PBE+D3(BJ) predicts that ordered GaSe<sub>0.5</sub>S<sub>0.5</sub> (R3m) (remark: doubtful) has a D<sub>calc</sub> of 4.536 g/cm^3 and a cell length c of 23.43 angstrom.
PBE+D3(BJ) gives ScB<sub>7</sub>P<sub>8</sub> (P-6m2) a formation enthalpy of 0.27 eV per atom.